[r²SCAN+rVV10] Pmmn Ag3Sn(100) on P63/mmc MoTe2(0001) (remark: this method failed a lab check: work of separation): ideal work of separation = 0.57 J/m²
[r²SCAN+rVV10] P-4m2 HgCdTe2(100) [zincblende (110)] on F-43m AgI(110), fit 2: work of separation W_sep = 0.55 J/m², shortest interatomic distance across the interface = 2.71 Å, interface dipole energy = -0.47 eV
[r²SCAN+rVV10] interface between Nb(110) and C-terminated antiperovskite-type Ti3AlC(001): ideal work of separation = 3.99 J/m², metal–substrate work of adhesion W_a (not exceeding 2σ_metal) = 3.99 J/m², wetting angle = 53 °, interfacial spacing d = 1.81 Å
[r²SCAN+rVV10] Cu(111) on N-ended Ta2N(−12−11) (ε-Fe2N structure): ideal work of separation = 2.90 J/m², metal–substrate work of adhesion W_a (not exceeding 2σ_metal) = 2.90 J/m², wetting angle = 56 °, interfacial spacing d = 1.42 Å
[r²SCAN+rVV10] film of Ni5Ge3(001) on AlP(110) (remark: this method failed a lab check: work of separation): ideal work of separation = 2.05 J/m²
[r²SCAN+rVV10] film of AlN(11-20) on AlGa3N4(010) [wurtzite (11-20)]: ideal work of separation = 4.84 J/m², shortest interatomic distance across the interface = 1.88 Å, interface dipole potential = -0.32 eV
[r²SCAN+rVV10] film of La2SiO5(100) on YN(100): ideal work of separation = 0.90 J/m², shortest interatomic distance across the interface = 2.36 Å, interface dipole potential = -0.73 eV
[r²SCAN+rVV10] film of NiGe(011) on Cu2MgSiSe4(110) (remark: this method failed a lab check: work of separation): ideal work of separation = 0.71 J/m²